| Compound | Symmetry | System | Method | Result |
|---|---|---|---|---|
| SrCoSi | P4/nmm | (001) surface | RPA, on RPBE's structures | E_ads^RPA(CO) -1.17 eV |
| β-SnB4O7 | - | - | HSE06 with spin-orbit coupling where it matters, at 300 K | HSE06 electron DOS mass 0.64 m₀ |
| scheelite-type HfGeO4 | - | - | PBE0 | calculated E_g^dir 7.16 eV; calculated E_g^SOC 6.98 eV; ρ_calc 8.46 g/cm^3; decomposition energy (negative if stable) -20 meV per atom |
| Sb5Se5S2(1-10) surface | #1 | - | DFT-r2SCAN | surface formation energy 0.12 J m-2 |
| Au2BaSb2 | #11 | - | DFT-r2SCAN | ρ_calc 9.62 g/cm^3; decomposition energy (negative if stable) -8 meV per atom; cohesive energy (E_coh) 3.47 eV atom⁻¹; DOS at the Fermi level 0.38 per eV per atom |
| CdAg2GeTe2S2 | #5 | - | DFT-r2SCAN | formation energy -0.31 eV atom⁻¹ |
| ZrCs2As2O8 | #62 | - | DFT-HSE06 | calculated E_g^dir 5.65 eV |
| In2CuS3I | #1 | - | DFT-HSE06 | calculated band gap E_g 1.91 eV |